DFT results

| crystal | theory | remark | result |
|---|---|---|---|
| Ibam Ba2ZnBi2(010) on Fd-3m Lu2Ti2O7(100) | r2SCAN+rVV10 with HSE06 band edges | - | E_v(Ba2ZnBi2) - E_v(Lu2Ti2O7) 4.20 eV; E_c(Ba2ZnBi2) - E_c(Lu2Ti2O7) -0.04 eV |
| Y3TaO7(110)/La2SiO5(10-1) heterointerface | r2SCAN+rVV10 with HSE06 band edges | - | E_v(Y3TaO7) - E_v(La2SiO5) 0.18 eV; E_c(Y3TaO7) - E_c(La2SiO5) -1.00 eV |
| CuInSe2(110)/AlInAs2(100) [zincblende (110)] heterointerface | r2SCAN+rVV10 with dielectric-dependent hybrid r2SCAN band edges | not checked against measurements | E_v(CuInSe2) - E_v(AlInAs2) -0.05 eV; E_c(CuInSe2) - E_c(AlInAs2) -0.86 eV |
| SrN2O6(110)/Li3Sb(110) heterointerface | r2SCAN+rVV10 with HSE06 band edges | - | E_v(SrN2O6) - E_v(Li3Sb) -5.17 eV; E_c(SrN2O6) - E_c(Li3Sb) -0.42 eV |
| Fm-3m HfO2(110) on R-3m LiCoO2(0001) | r2SCAN+rVV10 with HSE06 band edges | - | E_v(HfO2) - E_v(LiCoO2) -0.36 eV; E_c(HfO2) - E_c(LiCoO2) 0.81 eV |
| ZnSnP2(100)/cubic ZnS(100) heterointerface, coincidence cell 2 | r2SCAN+rVV10 | not checked against measurements | E_v(ZnSnP2) - E_v(ZnS) 1.41 eV; E_c(ZnSnP2) - E_c(ZnS) -0.01 eV |
| I-42d CuInTe2(103) on I-42d AgGaTe2(103), fit 2 | r2SCAN+rVV10 | not checked against measurements | E_v(CuInTe2) - E_v(AgGaTe2) 0.29 eV; E_c(CuInTe2) - E_c(AgGaTe2) -0.03 eV |
| YNiSb(110)/t-ZrO2(100) heterointerface | r2SCAN+rVV10 with HSE06 band edges | - | E_v(YNiSb) - E_v(ZrO2) 4.05 eV; E_c(YNiSb) - E_c(ZrO2) -1.25 eV |
| AlInP2(100) [zincblende (110)]/Nb2O5(100) heterointerface | r2SCAN+rVV10 with HSE06 band edges | - | E_v(AlInP2) - E_v(Nb2O5) 2.74 eV; E_c(AlInP2) - E_c(Nb2O5) 0.82 eV |
| PdS2(001)/Ge(100) heterointerface | r2SCAN+rVV10 with HSE06 band edges | - | E_v(PdS2) - E_v(Ge) -0.40 eV; E_c(PdS2) - E_c(Ge) -0.16 eV |
| GaP(110)/PbS(100) heterointerface | r2SCAN+rVV10 with HSE06 band edges | - | E_v(GaP) - E_v(PbS) -0.39 eV |
| AlN(10-10)/NaNO3(10-14) heterointerface | r2SCAN+rVV10 with HSE06 band edges | - | E_v(AlN) - E_v(NaNO3) 2.25 eV; E_c(AlN) - E_c(NaNO3) 2.77 eV |